Crystal, Symmetry, Method, Remark, Enthalpy of formation [eV per atom], experiment
monoclinic Sn2Si3, C2/m, PET-OMat-S (machine-learned potential), -, 0.1, -
orthorhombic niobia, Pbam, DFT-r2SCAN, -, -2.9, "Nb2O5 (phase not stated): formation enthalpy -1940 kJ/mol, or -2.87 eV/atom (298 K)"
orthorhombic TiNiGeSi, Pmn21, DFT (LDA), doubtful: it includes the strain energy of another functional's geometry, -0.5, -
hexagonal Ni4GeSi, P-6m2, rSCAN, doubtful: it includes the strain energy of another functional's geometry, -0.3, -